DFT results

PBEsol run on Al2GaB2P5 in Cm, +1.5% [010] uniaxial strain finished: computed smallest direct gap = 0.435 eV
PBEsol run on ScAlN2 in R3m, +2% [0001] uniaxial strain finished: computed smallest direct gap = 3.105 eV
HSE06 run on zinc-blende gallium antimonide, strained +0.75% in shear between [110] and [001] finished: computed smallest direct gap = 0.740 eV; vs lab value: unstrained GaSb (cubic, F-43m): band gap = 0.72 eV (300 K)
LDA run on mercurous nitrite in P21/c, 6 GPa finished: computed smallest direct gap = 1.315 eV
AM05 run on CsIrTe2 in R-3m, +2.25% [0001] uniaxial strain finished: computed smallest direct gap = 0.960 eV
SCAN run on MgMoN2 in P63/mmc, +0.8% biaxial strain in the (11-20) plane finished: computed smallest direct gap = 1.735 eV
HSE06 run on CaMg3Se4 in Cm, -3.6% uniaxial strain along [010], other dimensions held finished: computed smallest direct gap = 3.654 eV
r2SCAN run on Ba2MgH6 in P-3m1 finished: computed smallest direct gap = 3.560 eV